Calculated properties

According to r²SCAN, Rb2SiH2F4 in C2/m has a ∂Eg/∂p of 178 meV/GPa, a theoretical dE_g/d ln V of -4.16 eV, a theoretical direct band gap deformation potential ∂Eg,dir/∂ln V of -4.21 eV and a bulk modulus (K) of 23.4 GPa.
At the r²SCAN level, Gd2Fe17N3 in R-3m shows a B0 of 154 GPa.
According to r²SCAN, Hf4MnNiP2 in Pm has a 3p-projected electron count per P site in the occupied bands of 3.8 and an EF-referenced center of mass of the occupied P 3p partial DOS of -4.58 eV.
According to r²SCAN, Co3Ge7 in Im-3m (remark: metallic, and in good metals electrons carry most of the heat) has an electronic thermal conductivity LσT at 300 K (Wiedemann–Franz) of 15 W/m-K, a B/G of 1.77, a longitudinal wave velocity of 5.55 km/s, a transverse elastic wave velocity vt of 3.15 km/s, an average acoustic velocity of 3.50 km/s, a ΘD of 428 K and a minimum lattice thermal conductivity κ_min of 1.1 W/m-K.
At the r²SCAN level, V6MnGe in Pm-3 shows an average atomic basin volume of vanadium from Bader analysis of 11.8 Å^3, an average atomic basin volume of manganese from Bader analysis of 15.7 Å^3 and an average atomic basin volume of germanium from Bader analysis of 18.3 Å^3.
At the r²SCAN+rVV10 level, (NH4)2Mg3(HPO4)4·8H2O in P-1 shows a valence-band density-of-states effective mass of 17 m_e, an effective DOS Nv (T = 300 K) of 1.7e+21 cm^-3 and an energy offset between the first and second valence bands of 0.00 eV.
At the r²SCAN+U level, Cs2CoF4 in I4/mmm shows an ab-plane hole mass of 17 m_e.
At the r²SCAN shifted to the HSE06 gap level, Na3MnCr2S6 in C2/m shows a long-wavelength limit of the optical refractive index n∞ of 2.77, an electronic dielectric constant of 7.67, an index of refraction at 589 nm of 2.92, a long-wavelength birefringence of 0.471, a Δn(589 nm) of 0.722 and a direct absorption edge (α = 1 μm⁻¹) of 0.93 eV.
At the r²SCAN level, LaIr in P6_3/mmc shows an unscreened Drude ħω_p of 3.29 eV, a smallest principal value of unscreened ħω_p of 3.15 eV, a lowest plasmon energy of 9.79 eV, a solar absorptance αs (opaque) of 51 %, a light transmittance τv of a 10 nm layer of 25 % and a width of the hyperbolic region of 0.00 eV.
According to r²SCAN, FeInZrS3 in Cmcm has a N_3d(EF) of Fe in states/(eV·Fe atom) of 0.69, a N_5s(EF) of In in states/(eV·In atom) of 0.009, a N_5p(EF) of In in states/(eV·In atom) of 0.058, a N_4d(EF) of Zr in states/(eV·Zr atom) of 0.36 and a N_3p(EF) of S in states/(eV·S atom) of 0.048.
At the r²SCAN level, Co5Pd in Cmmm shows an absorptive part of the interband relative permittivity at 3 eV of 12 and an absorptive part of the interband relative permittivity at 5 eV of 5.5.
At the r²SCAN+rVV10 level, FrP7 in Pbcm shows a volume per atom of 26.8 Å³/atom.